Compound & Symmetry & Case & Functional & Calculated bandgap energy [eV] \\
\hline
Ir3MgNb2 (1 1 0) surface & P4/mmm & 8.2 Å thick film & PBEsol & 0.0 \\